Computed values

formula  case  method  remark  mean Y ECoN  average nearest-neighbor bond length of Y [Å]  average Bader charge of Y [e]  Y–Y nearest-neighbour separation [Å]  minimum Y–oxygen vacancy separation [Å]  mean change in the vectors of bonds distant from the dopant sites [Å]
a free-standing (-111) film of 6 cation layers cut from monoclinic (P21/c) ZrO2  2×1 cell, bare, doped with 2 Y for Zr and 1 O vacancy per 89 Å² cell, dopants in the middle layers  r2SCAN+rVV10  not checked against measurements  6.3  2.255  2.23  3.52  2.04  0.03